Within GGA-PBEsol, a neutral Cu-on-Au antisite in Cs4AuCuAs2 (C2/m) (32-atom cell, from the pure elements) is found to have a formation energy of 0.7 eV.
Within LDA, a neutral Ca vacancy (site 2 of 2) in CaSb (P-62m) (36-atom cell, Sb-rich) (remark: doubtful: it includes the strain energy of another functional's geometry) is found to have a formation energy of 1.9 eV.